DFT results

Within DFT (r2SCAN), SnAu3Ag (Cmcm) is found to have a reflectance (450 nm) of 66 %, a reflectance (550 nm) of 70 %, a reflectance (633 nm) of 72 % and a reflectance (650 nm) of 73 %.
Zn4Ag2Mg3 (C2/m) was studied in DFT (r2SCAN), where its reflectance (450 nm) equals 78 %, its reflectance (550 nm) equals 73 %, its reflectance (633 nm) equals 74 % and its reflectance (650 nm) equals 74 %.
Within DFT (r2SCAN), Fe3VHf2 (R-3m) is found to have a reflectance (450 nm) of 55 %, a reflectance (550 nm) of 60 %, a reflectance (633 nm) of 60 % and a reflectance (650 nm) of 60 %.
Within DFT (r2SCAN), Cu3MgY4 (Pmmm) is found to have a reflectance (450 nm) of 41 %, a reflectance (550 nm) of 45 %, a reflectance (633 nm) of 47 % and a reflectance (650 nm) of 48 %.
Within DFT (r2SCAN), AuRh4Mg5 (P4/mmm) is found to have a reflectance (450 nm) of 59 %, a reflectance (550 nm) of 61 %, a reflectance (633 nm) of 64 % and a reflectance (650 nm) of 64 %.
Within DFT (r2SCAN), InCoHf (Cmcm) is found to have a reflectance (450 nm) of 51 %, a reflectance (550 nm) of 52 %, a reflectance (633 nm) of 53 % and a reflectance (650 nm) of 53 %.
SnGaY4N (Cmcm) was studied in DFT (r2SCAN), where its reflectance (450 nm) equals 39 %, its reflectance (550 nm) equals 41 %, its reflectance (633 nm) equals 49 % and its reflectance (650 nm) equals 51 %.
SrMgNiGe2 (I-4m2) was studied in DFT (r2SCAN), where its reflectance (450 nm) equals 48 %, its reflectance (550 nm) equals 51 %, its reflectance (633 nm) equals 42 % and its reflectance (650 nm) equals 42 %.
Within DFT (r2SCAN), YAsSe (Pnma) is found to have a reflectance (450 nm) of 34 %, a reflectance (550 nm) of 43 %, a reflectance (633 nm) of 47 % and a reflectance (650 nm) of 47 %.
Within DFT (r2SCAN), Pt2TiGa (Pmmn) is found to have a reflectance (450 nm) of 51 %, a reflectance (550 nm) of 48 %, a reflectance (633 nm) of 53 % and a reflectance (650 nm) of 54 %.
Zn2CuPt (Pmmn) was studied in DFT (r2SCAN), where its reflectance (450 nm) equals 53 %, its reflectance (550 nm) equals 65 %, its reflectance (633 nm) equals 77 % and its reflectance (650 nm) equals 78 %.
SrAgIn2 (Cmcm) was studied in DFT (r2SCAN), where its reflectance (450 nm) equals 60 %, its reflectance (550 nm) equals 59 %, its reflectance (633 nm) equals 58 % and its reflectance (650 nm) equals 58 %.
Within DFT (r2SCAN), Ru2Zr2Sc (Cmcm) is found to have a reflectance (450 nm) of 48 %, a reflectance (550 nm) of 52 %, a reflectance (633 nm) of 55 % and a reflectance (650 nm) of 55 %.
Within DFT (r2SCAN), InZn2Pt9 (P4/mmm) is found to have a reflectance (450 nm) of 61 %, a reflectance (550 nm) of 71 %, a reflectance (633 nm) of 61 % and a reflectance (650 nm) of 59 %.
Ni5HfP2 (Immm) was studied in DFT (r2SCAN), where its reflectance (450 nm) equals 39 %, its reflectance (550 nm) equals 50 %, its reflectance (633 nm) equals 54 % and its reflectance (650 nm) equals 55 %.
Within DFT (r2SCAN), GaHgTi4N2 (P-6m2) is found to have a reflectance (450 nm) of 49 %, a reflectance (550 nm) of 53 %, a reflectance (633 nm) of 54 % and a reflectance (650 nm) of 55 %.
Zn2Ag2MgBa (P-3m1) was studied in DFT (r2SCAN), where its reflectance (450 nm) equals 51 %, its reflectance (550 nm) equals 53 %, its reflectance (633 nm) equals 73 % and its reflectance (650 nm) equals 74 %.
Within DFT (r2SCAN), BiSnCoLa4 (Cmcm) is found to have a reflectance (450 nm) of 41 %, a reflectance (550 nm) of 46 %, a reflectance (633 nm) of 45 % and a reflectance (650 nm) of 44 %.
Ga2Au2ZrSc (P-6m2) was studied in DFT (r2SCAN), where its reflectance (450 nm) equals 48 %, its reflectance (550 nm) equals 52 %, its reflectance (633 nm) equals 54 % and its reflectance (650 nm) equals 55 %.
Within DFT (r2SCAN), Zn4Cu8Ca (I4/mmm) is found to have a reflectance (450 nm) of 64 %, a reflectance (550 nm) of 73 %, a reflectance (633 nm) of 79 % and a reflectance (650 nm) of 80 %.
Within DFT (r2SCAN), Ru4YSi2 (P42/mnm) is found to have a reflectance (450 nm) of 58 %, a reflectance (550 nm) of 60 %, a reflectance (633 nm) of 61 % and a reflectance (650 nm) of 60 %.
Within DFT (r2SCAN), GaZnZrSc (F-43m) is found to have a reflectance (450 nm) of 51 %, a reflectance (550 nm) of 53 %, a reflectance (633 nm) of 58 % and a reflectance (650 nm) of 58 %.
V3Ta2C4 (C2/m) was studied in DFT (r2SCAN), where its reflectance (450 nm) equals 48 %, its reflectance (550 nm) equals 49 %, its reflectance (633 nm) equals 53 % and its reflectance (650 nm) equals 53 %.
Within DFT (r2SCAN), SnRhNi (P4/nmm) is found to have a reflectance (450 nm) of 47 %, a reflectance (550 nm) of 53 %, a reflectance (633 nm) of 55 % and a reflectance (650 nm) of 55 %.